Computed values

## Nb4NiSi (space group P4/mcc), Pt-on-Ni substitution (Pt_Ni), on 1 of 4 sublattice sites
GGA-PBEsol results
DOS near EF (about ±0.4 eV): 0.860 states/eV per atom

## rutile vanadium(IV) oxide, (100)-oriented surface, 4.6-Å-thick slab
GGA-PBEsol results
remark: doubtful: it includes the strain energy of another functional's geometry
surface formation energy: 0.94 J/m²

## BaPb (space group Cmcm)
GGA-PBE results
DOS near EF (about ±0.2 eV): 0.430 states/eV per atom

## ordered GaTe0.5Se0.5 (space group R3m), two-dimensional (2D) nanosheet, 2-layer
HSE06@PBE results
remark: doubtful
valence band maximum below the vacuum level: 5.19 eV

## Li2Co3NbO8 (space group R-3m), neutral native O interstitial (O_i), 28-atom supercell, referenced to the pure elements
GGA-PBEsol results
defect formation enthalpy ΔHf: 1.08 eV

## Ga6PN5 (space group P31m)
GGA-PBEsol results
average ε∞: 7.073
directionally averaged long-wavelength refractive index: 2.659

## InGa2Al3N6 (space group Cm), neutral Ga vacancy defect (Vac_Ga) (site 2 of 2), 36-atom supercell, referenced to the pure elements
PW91 results
remark: doubtful: it includes the strain energy of another functional's geometry
defect formation enthalpy ΔHf: 7.10 eV

## Sn2SiGeO8 (space group Pmmm)
r²SCAN results
orientationally averaged effective hole mass (harmonic average): 1.738 m_0

## ScInN2 (space group P4/mmm)
GGA-PBEsol results
compression modulus: 196 GPa

## gallium monotelluride, Sb-on-Te substitution (Sb_Te) in a sheet, on 1 of 18 sublattice sites
AM05 results
remark: doubtful
work function φ: 4.85 eV

## orthorhombic platinum monosilicide, (010)-oriented surface, 5.5-Å-thick slab
GGA-PBE results
work function φ: 4.79 eV
observed: PtSi (Pnma): work function = 5.4 eV (300 K)

## RuIr (space group P-6m2), (11-20) surface, 6.8 Å film
GGA-PBEsol results
surface formation energy: 3.72 J/m²

## Ti3W3Ir2 (space group Pmm2), Ta-on-W substitution (Ta_W) (site 1 of 2), with 16.7% tantalum
r²SCAN results
DOS near EF (about ±0.4 eV): 0.652 states/eV per atom

## MgY2Ge2 (space group P4/mbm)
GGA-PBEsol results
length of lattice vector a: 7.201 Å
c-axis lattice parameter: 4.189 Å
ρ_calc: 5.311 g cm⁻³
avg. NN distance rNN: 2.742 Å
average Ge nearest-neighbor distance: 2.511 Å

## ordered Zr0.5Ti0.5N (space group P4/mmm), (110)-oriented surface, 11.1-Å-thick slab
GGA-PBE results
surface formation energy: 1.22 J/m²

## TaMo (space group Cmmm), (100)-oriented surface, 11.2-Å-thick slab
GGA-PBE results
work function φ: 3.90 eV

## Sc4AlInN6 (space group Cm)
PET-MAD-S 1.6 (machine-learned potential) results
volume: 11.1 Å³ per atom

## cubic strontium zirconium oxide (space group Pm-3m), N-on-O substitution (N_O), with 16.7% nitrogen
optB88-vdW results
total spin magnetic moment of the cell: 1 Bohr magnetons
maximum spin magnetic moment on a single atom: 0.486 Bohr magnetons

## dimagnesium silicate (space group Fd-3m), neutral Mg vacancy defect (Vac_Mg), 56 atoms per supercell
GGA-PBEsol results
total spin magnetic moment of the cell: 2 Bohr magnetons
maximum spin magnetic moment on a single atom: 0.173 Bohr magnetons

## HfS3 (space group P21/m), sheet, 2 layers
r²SCAN+D3(BJ) results
avg. NN distance rNN: 2.322 Å
distance between the outermost atomic planes: 14.76 Å
average interlayer spacing: 8.902 Å

## In6Se5S (space group Cm), sheet, 1 layer
rev-vdW-DF2 results
CBM effective mass: 0.19 m_0

## ScAlIn2O6 (space group R3)
r²SCAN results
CBM effective mass: 0.33 m_0

## AlCu (space group P-6m2)
GGA-PBE results
E_form: -0.13 eV per atom
observed: AlCu (C2/m): formation enthalpy = -9.5 kcal/mol (298 K)

## ordered SiSe1.5S0.5 (space group C2)
GGA-PBEsol results
CBM effective mass: 0.47 m_0

## silver subfluoride (Ag2F) (space group P-3m1), (10-10)-oriented surface, 5.1-Å-thick slab
GGA-PBE results
DOS near EF (about ±0.2 eV): 0.211 states/eV per atom

## Al3PAsSb (space group P3m1), neutral As-on-P antisite (As_P), 24-atom supercell, referenced to the pure elements
TPSS results
remark: doubtful: it includes the strain energy of another functional's geometry
defect formation enthalpy ΔHf: 0.21 eV

## MgZn2Si3N6 (space group Cm)
r²SCAN+rVV10 results
remark: doubtful
orientationally averaged effective hole mass (harmonic average): 0.765 m_0

## S (space group P3121)
GW (G0W0 from PBE) results
calculated band gap: 3.09 eV
observed: S (Fddd): band gap = 2.65 eV (298 K)

## ScGaAlN3 (space group P3m1)
GGA-PBEsol results
E_form: -1.17 eV per atom

## rhombohedral tetraaluminium tricarbide, (11-20)-oriented surface, 8.3-Å-thick slab
PBE+D3(BJ) results
E_vac − E_CBM: 3.78 eV

## KBiS2 (space group R-3m), (11-20) surface, 10.2 Å film
r²SCAN results
valence band maximum below the vacuum level: 4.46 eV

## Pb2SnBr2I4 (space group P3m1), Te-on-Br substitution (Te_Br) (next to 3 Pb), on 1 of 8 sublattice sites
PBE+D3 results
remark: doubtful: it includes the strain energy of another functional's geometry
substitution energy E_sub: 2.33 eV